DFT results

harmonic transition-state theory on RPBE//rev-vdW-DF2 run on surface step cyclo[C(CH2CH3)(SiCl3)CHCHCHCH]* → cyclo[C(CH2CH3)(SiCl2)CHCHCHCH]* + Cl* on the Ru/Si-terminated CsCl-type RuSi(110) surface (remark: the reactant is unbound in this method, so this means little) finished: log10(kf/s⁻¹) at 200 °C = -0.3, log10(kf/s⁻¹) at 300 °C = 1.8, log10(kf/s⁻¹) at 400 °C = 3.2
HSE06 on r²SCAN geometries run on amorphous oxide with a metal composition of In:Ga:Zn = 3:1:1, Zn atom (bonded to 4 O; 1.96 Å from the defect) at an O vacancy holding one H (charge +1; as H on metal; the missing O was bonded to 1 In and 3 Zn; nearest metals Zn at 2.0 Å, Zn at 2.1 Å, Zn at 2.4 Å, In at 2.5 Å and In at 3.0 Å) (remark: such values missed their lab check; a learned potential made the glass) finished: ⁶⁷Zn quadrupole coupling constant (C_Q) = 27.7 MHz
HISS + one-dimensional multiphonon theory with HSE06 coupling run on ordered Hf0.5Zr0.5O2 (Pc, #7), Pt incorporated on the Hf sublattice (Pt_Hf), net spin 1 μB at charge -1 and 0 μB at charge -2, in a metastable form at charge -2 (remark: one vibration describes it poorly; such values missed their lab check badly, and real capture can be far faster) finished: direct NMP electron capture cross section, 300 K, charge state -1 = 1.2e-19 cm²
LAK on r²SCAN geometries run on amorphous In-Ga-Zn oxide (In:Ga:Zn = 3:1:2), Zn atom (bonded to 5 O; 3.52 Å from the defect) at interstitial H (charge -1; as H on metal; nearest metals Ga at 1.6 Å, Zn at 2.1 Å, In at 3.1 Å, Zn at 3.2 Å and In at 3.3 Å) (remark: such values missed their lab check; a learned potential made the glass; usually not the lowest form at this charge; includes a lasting rearrangement of the glass) finished: ⁶⁷Zn quadrupole coupling constant (C_Q) = -23.9 MHz
r²SCAN+rVV10 run on h-BN (P63/mmc), Nb on B's site finished: shortest Nb–N bond length, q = -1 = 1.99 angstrom, off-center distance of the Nb dopant, charge state -1 = 1.39 angstrom, shortest Nb–N bond length, q = -2 = 2.03 angstrom, off-center distance of the Nb dopant, charge state -2 = 1.44 angstrom
PBEsol ΔSCF on r²SCAN+rVV10 geometries run on clean CoSi2(111) with the surface stacking sequence Si/Co/Si, surface Si atom (bonded to 3 Co and 3 Si, and to F of the adsorbate; level with the adsorbate-free surface's top heavy atom; one of 3 alike) beside reacted WF6 (split into F5W (on Co and Si) and F (on Si)), coverage 0.91 per nm² (remark: its lab check passed, but had no case like this; other products may be lower) finished: Si 2p3/2 binding energy (referenced to the Fermi level, calibrated to one measured line) = 100.12 eV, Si 2p3/2 CLS relative to the substrate component = 0.55 eV
r²SCAN run on a-InGaZnO4 at a low density of 5.24 g/cm³, Ga atom (neighbours O at 1.82, 1.84 and 1.87 Å; H at 1.61 Å; nearest metal Ga at 3.04 Å; 1.61 Å from the defect) at an O vacancy holding two H (charge 0; as two H on metals; the missing O was bonded to 2 In and 1 Ga; nearest metals Ga at 1.8 Å, In at 2.3 Å, In at 2.4 Å, Ga at 3.2 Å and Ga at 3.4 Å) (remark: such values missed their lab check; a learned potential made the glass) finished: gallium-71 quadrupolar coupling C_Q = 12.4 MHz, quadrupolar asymmetry parameter ηQ = 0.19
r²SCAN run on amorphous oxide with a metal composition of In:Ga:Zn = 1:1:2, O atom (bonded to 2 In and 2 Zn; 2.64 Å from the defect) at an O vacancy (charge 0; the missing O was bonded to 3 In and 1 Zn; nearest metals In at 1.8 Å, Zn at 1.8 Å, In at 2.2 Å, In at 2.9 Å and Zn at 3.7 Å) (remark: not checked against measurements; a learned potential made the glass; with the core hole its sign may differ) finished: initial-state O 1s binding energy relative to the average for oxygen in the defect-free film = 0.50 eV, initial-state ΔBE(O 1s) vs. the same atom without the defect = 0.10 eV
optB88-vdW//r²SCAN+rVV10 run on bare ruthenium(0001), reaction Ru(dmbd)(CO)3 → Ru(dmbd)(CO)3* (between the inhibitors; Ru(dmbd)(CO)3 = tricarbonyl(2,3-dimethylbutadiene)ruthenium) at a full inhibitor layer of pyridine (bound by pyridine → pyridine*; 2.5 per nm²), 1.57 nm² cell (remark: not checked against measurements; the inhibitors move aside, over an unknown barrier; the top may be a constrained point on the way into the layer) finished: TS energy relative to separated reactants = 0.59 eV, ΔE‡ (from the adsorbed state) = 1.42 eV
HSE06 (partly with r²SCAN force constants) + T-matrix and Boltzmann transport run on gallium monophosphide (GaP), O interstitial (O_i), charge -2, no free-carrier scattering, 1e20 defects/cm³ (remark: the same calculation in r2SCAN missed its lab check on dopants that give free carriers; the defect's scattering is probably a little low) finished: mean defect-induced phonon scattering rate at 0.5 THz = 0.022 ns⁻¹, mean defect-induced phonon scattering rate at 1 THz = 0.40 ns⁻¹, mean defect-induced phonon scattering rate at 1.5 THz = 2.7 ns⁻¹, mean defect-induced phonon scattering rate at 2 THz = 18 ns⁻¹, mean defect-induced phonon scattering rate at 3 THz = 91 ns⁻¹
r²SCAN run on interstitial O in amorphous In-Ga oxide (In:Ga = 2:1), at a site where it rests at charge 0 as a peroxide ion, with O bonded to Ga at 2.03 Å, In at 2.17 Å, In at 2.58 Å, and O bonded to Ga at 2.13 Å, In at 2.23 Å, Fermi level at the conduction band minimum, against ½O2 (remark: a learned potential made the glass; not checked against measurements, and a related check on crystals missed; one site in one model) finished: defect formation energy, q = 0 = 0.58 eV, defect formation energy, q = -2 = -0.16 eV
optB88-vdW//r²SCAN+rVV10 run on clean NiAl(110) surface, MoCl5 adsorbed, 0.92 nm² cell (remark: not checked against measurements) finished: energy of molecular adsorption, with negative values meaning bound = -3.23 eV
DD-r²SCAN run on monoclinic gallia, Hg incorporated on the Ga sublattice (Hg_Ga), on the Ga site with 6 O neighbours at a mean 2.00 Å, net spin 2 μB at charge +1 and 1 μB at charge 0 finished: (+/0) charge transition level above the VBM = 1.72 eV, (+/0) charge transition level below the CBM = 3.82 eV
CCSD(T)//PBE0-D3(BJ) run on the gas-phase reaction ZnCl(dmae) → ZnCl + dmae, dmae: 2-dimethylaminoethoxo (remark: not checked against measurements) finished: ΔH_diss(298 K) of the bond = 452.4 kJ/mol
rev-vdW-DF2 run on antimony adatom on free-standing single-layer phosphorene (remark: such values missed their lab check) finished: (+/0) charge transition level above the VBM = 0.26 eV, (+/0) charge transition level below the CBM = 0.52 eV, vacuum-aligned ε(+1/0) = -4.89 eV, (0/-) charge transition level above the VBM = 0.97 eV, (0/-) charge transition level below the CBM = -0.19 eV, vacuum-aligned ε(0/-1) = -4.19 eV
PBE0-D3(BJ) on r²SCAN+rVV10 geometries run on a-C:H (36 at.% H, C96H54), one N2 molecule, at one cell's lowest site, centred 2.15 Å from the nearest atom of the undisturbed glass, closest contact N to H 2.16 Å (remark: not checked against measurements; the glass is a bond-switching model; for the intact gas, which may also react with the glass) finished: ΔE_sol (free gas → dissolved state, negative if exothermic) = 0.34 eV
r²SCAN+rVV10 run on H/Ge(001)-(2×1), H-covered everywhere but the reaction site, reaction GeH3* + H* → GeH2* + H2(g) (elimination from an adsorbed fragment; the group's H leaves with the other site's H) at the two atoms of one dimer (Ge-GeH3 and Ge-H), 2.56 nm² cell (remark: not checked against measurements; a lower path may exist; may be too high, as the path was followed without spin) finished: activation energy barrier (Ea) = 2.09 eV
r²SCAN+rVV10//rev-vdW-DF2 run on CH3CH* dissociation to CH2CH* and H* on NiSi(010) with mixed Ni/Si termination (indexed with b < a < c) (remark: the same calculation in rev-vdW-DF2 missed its lab check; the barrier may be too low, as DFT didn't follow the whole path) finished: forward barrier Ea,fwd, referenced to the adsorbed reactant = 1.10 eV
r²SCAN+rVV10 run on substitutional Ni on the Pt site in freestanding 1T-PtSe2 monolayer (remark: a lower bound, as the guest's own compounds aren't counted; not checked against measurements) finished: formation energy of the neutral defect under Pt-rich conditions, with μ_Ni referenced to fcc Ni = 0.53 eV, formation energy of the neutral defect under Se-rich conditions, with μ_Ni referenced to fcc Ni = -0.54 eV
r²SCAN+rVV10 run on Rh(001)/Pca2_1-Hf0.5Zr0.5O2(001)/Rh(001) junction in short circuit, 8 cation planes thick, ordered alloy, fcc Rh strained to fit the film, abrupt single-domain model, polarization counted from cubic fluorite, planes counted from the interface that the polarization points away from (remark: not checked against measurements; the electrode is strained by up to 6.2%; an electrode reconstructed) finished: average cation charge from Bader analysis in cation layer 7 = 2.67 e, average cation charge from Bader analysis in cation layer 8 = 2.43 e
ωB97X-D3(BJ) run on gaseous SeCl, name: selenium monochloride finished: d(Se–Cl) = 2.116 angstrom
r²SCAN+rVV10 run on paired Al_Hf and V_O at the 180° DW on (010) in o-Hf0.5Zr0.5O2 (Pca2_1), with the tetragonal pattern kept and the polar layers in register, cations ordered in planes that alternate along c, charge +1, defect at (0, 0, 0) and (0.25, -0.25, 0.25) of the non-polar parent's cell, 3-fold O site, one defect per 53 Å² of wall, wall moving with oxygen staying in its cation tetrahedron (remark: not checked against measurements; the defect partly reverses its neighbours; the wall slides freely from some places; only estimated from the clean wall's barrier; uncorrected for its images' field, which can attract the wall) finished: ΔE_barrier for the DW to pass the defect, overall, easier direction = 0.468 eV, overall energy barrier for the domain wall to pass the defect, harder direction = 1.116 eV
HSEsol run on α-quartz SiO2 (P3221), C on Si's site next to interstitial Cu, in its lowest form at each charge (remark: the supercell may bias an open shell's anisotropy; not checked against measurements) finished: gradient of formation energy against tensile biaxial strain, (001) plane, charge +2, p-type limit (EF at VBM) = 37 meV/%, dE_f/dε for uniaxial stress ∥ [100] (ε > 0 in tension, q = +2, EF = E_VBM, min. over orientations) = -9 meV/%, max ∂E_form/∂ε for [100] uniaxial stress, tension positive, maximum taken over orientations, charge state q = +2, εF = VBM = 40 meV/%
transition-state theory on ωB97M-V//r²SCAN+rVV10 run on clean ZnO(10-10) surface (wurtzite, B4), reaction HfCl3* → HfCl2* + Cl* (further dissociation; following HfCl4 → HfCl3* + Cl*; the grafted Hf is bonded to three O of the surface), 1.34 nm² cell (remark: not checked against measurements) finished: log10 of the rate constant in s⁻¹ at 100 °C = 11.8, log10 of the rate constant in s⁻¹ at 200 °C = 12.0, log10 of the rate constant in s⁻¹ at 300 °C = 12.1, log10 of the rate constant in s⁻¹ at 400 °C = 12.2
HSE06 run on V_O in a-Ga-Zn-O (Ga:Zn = 1:5), 150-atom sample no. 7, Fermi level at the conduction band minimum, against ½O2 (remark: a learned potential made the glass; not checked against measurements; corrected for the glass's own relaxation) finished: formation energy of the most stable site plus percolation barrier for migration, charge +2 = 3.89 eV
HSE06 run on LaIrSi-type BaPtAs, r2SCAN structure (remark: without dispersion, so weakly bound layers or chains may lie too far apart) finished: Fermi velocity averaged over the Fermi surface = 3.57 ×10⁵ m/s
CCSD(T)//ωB97X-D3(BJ) run on gas-phase dissociative ionization e⁻ + AlMeF2 → AlF2⁺ + CH3 + 2 e⁻ (remark: not checked against measurements) finished: 0 K thermochemical threshold energy = 12.26 eV
r²SCAN+rVV10 run on native copper oxide modeled as Cu2O(100) with 5.6 bridging OH nm⁻², tetrakis(dimethylamido)hafnium adsorbed on a full inhibitor layer of acetylacetone (enol) (bound by Hacac + OH* → C5H7O2* + H2O; 2.8 per nm²), 1.43 nm² cell (remark: not checked against measurements) finished: energy of molecular adsorption, with negative values meaning bound = -0.62 eV
LDA on r²SCAN+rVV10 geometries run on SrRuO3/t-BaTiO3 (P4mm)/SrRuO3 (001) junction with SrO-terminated electrodes at zero bias (short circuit), 17 cation planes thick, ending in TiO2, cubic perovskite SrRuO3 strained to fit the film, abrupt single-domain model, with Hf in place of all the outermost cations at its top interface (remark: not checked against measurements; a band edge may be pinned at the Fermi level; such voltages were far off in lab checks, mostly with the wrong sign) finished: (φn^top − φn^bottom)/e at zero displacement field = -0.08 V
RPBE on rescaled rev-vdW-DF2 geometries run on Al in place of one Co atom 2.1 Å below the Al/Co-terminated CoAl(110) surface (remark: the same calculation in rev-vdW-DF2 missed its lab check on pure metals) finished: energy to replace one cobalt atom with aluminum, using solid aluminum and ferromagnetic solid cobalt as reservoirs = 0.88 eV, segregation energy relative to the equivalent site 4.1 Å below the surface (negative if this site is favored) = -0.76 eV
RPBE + harmonic transition-state theory on rescaled r²SCAN geometries and vibrations run on WSi2 (I4/mmm), B migration by the interstitial mechanism, in the slowest direction, within the (001) plane (remark: not checked against measurements; most of the impurity would be trapped at vacancies, so a measured diffusivity would be lower) finished: log10 of the diffusion coefficient in m²/s at 100 °C = -33.9, log10 of the diffusion coefficient in m²/s at 400 °C = -21.5, log10 of the diffusion coefficient in m²/s at 800 °C = -15.8, activation energy for diffusion from the Arrhenius slope at 400 °C = 2.05 eV, log₁₀ of the diffusivity prefactor in m²/s at 400 °C = -6.2
binary-encounter-Bethe (BEB) theory on Hartree-Fock orbitals with an ωB97M-V threshold run on gaseous MoSCl2, name: dichlorosulfidomolybdenum (remark: not checked against measurements; Hartree-Fock's electronic state may differ from DFT's) finished: rate coefficient for ionization by electron impact (Maxwell–Boltzmann distribution, k_BT_e = 2 eV) = 2.7e-16 m³/s, rate coefficient for ionization by electron impact (Maxwell–Boltzmann distribution, k_BT_e = 3 eV) = 2.5e-15 m³/s, rate coefficient for ionization by electron impact (Maxwell–Boltzmann distribution, k_BT_e = 5 eV) = 1.8e-14 m³/s, rate coefficient for ionization by electron impact (Maxwell–Boltzmann distribution, k_BT_e = 10 eV) = 9.5e-14 m³/s